At the DFT-r2SCAN level, B$_4$P$_3$Sb (Amm2) (-0.75% strain applied along the [100] axis) shows a longest center-to-vertex distance in the B coordination polyhedron of 2.188 Å and an average transverse strain of 0.089 %.